DFT results

| compound | space group | system | functional | remark | result |
|---|---|---|---|---|---|
| Te₆TiZr₂ | #148 | - | PBEsol+SOC | - | density of states within about 0.4 eV of the Fermi level 0.480 states/eV per atom |
| NaAlS2 | R-3m | - | B1WC | - | volume 21.0 Å³ per atom |
| SnO | Pmn21 | +2% biaxial strain in the (001) plane, other dimensions held | r2SCAN+rVV10 | - | energy relative to the unstrained cell 3.350 meV/atom; mean in-plane stress, positive in tension 1.340 GPa |
| LaLuSe3 | Pnma | - | PET-OMat-S+D3(BJ) (machine-learned potential) | - | formation energy -1.97 eV per atom |
| Hf₃SSe₅ | #157 | - | rVV10 | - | volume 25.3 Å³ per atom |
| BaCa₂OSb₂Sr | #107 | under biaxial strain of -3.6% in the (001) plane | PBEsol | - | lowest optical phonon at the zone centre (negative if imaginary) 63.09 cm⁻¹ |
| Sc2HfS4 | Cmmm | - | PBEsol+SOC | - | density of states within about 0.2 eV of the Fermi level 0.409 states/eV per atom |
| molybdenum monoarsenide | #129 | - | PET-OMAD-S (machine-learned potential) | without LO-TO splitting | highest zone-center phonon 251 cm⁻¹ |
| CuNi₂Ta | #139 | - | PBEsol | - | resistivity times mean free path, ρλ (mean over directions) 18.96 10⁻¹⁶ Ω m²; resistivity times mean free path, ρλ (in the basal plane) 20.21 10⁻¹⁶ Ω m²; resistivity times mean free path, ρλ (along c) 16.86 10⁻¹⁶ Ω m²; Poisson's ratio (Hill average) 0.347; longitudinal speed of sound in a polycrystal 5.195 km/s; transverse speed of sound in a polycrystal 2.515 km/s |
| BaCa₂P₂ | #164 | - | PET-OMAD-S (machine-learned potential) | - | bulk modulus 40 GPa |
| Ca₆Se₈Zr | #225 | under biaxial strain of -1.2% in the (111) plane | r2SCAN | without LO-TO splitting | highest zone-center phonon 268 cm⁻¹ |
| NbS₃SeW | #156 | - | rVV10 | - | bulk modulus 55 GPa |